DFT results

Ti₄CaSrBa₂O₁₂ in No. 139 was studied in DFT-LDA, where its electron band mass equals 0.53 m_0.

Within PET-OMAD-S (machine-learned potential), W₃Nb₂TaC₅ in No. 8 is found to have a volume per atom of 11.2 A^3/atom.

Pb on the Sn site (next to 6 Au) in Sn₂CuAu in No. 187 (1 in every 16 substituted) was studied in r2SCAN meta-GGA, where its ΔE_sub equals 0.13 eV.

the (100) indium oxide surface in No. 60 (4.0 Å thick film) was studied in MACE-MPA-0+D3(BJ) (machine-learned potential), where its surface formation energy equals 1.37 J/m^2.

Within GGA-PBEsol, Cl on the Se site (next to 2 Ti and 1 Zr) in a sheet of TiZrSe₄ (1 in every 24 substituted) is found to have a calculated highest occupied to lowest unoccupied eigenvalue gap of 0.000 eV.

The (100) surface of NbRuAl2 in I-4m2 (7.9 Å film) was studied in rSCAN, where its work function φ equals 4.48 eV.

Within GGA-PBEsol, a neutral Na interstitial in orthorhombic NaH₂N (32-atom supercell) (remark: doubtful) is found to have a net magnetic moment of the simulation cell (spin only) of 0.259 μB and a largest local magnetic moment (spin contribution) of 0.006 μB.

An isolated sheet of Hf₂Te₃S₃ (biaxial strain ε_∥ = +1%) was studied in GGA-PBEsol, where its work function φ equals 4.79 eV.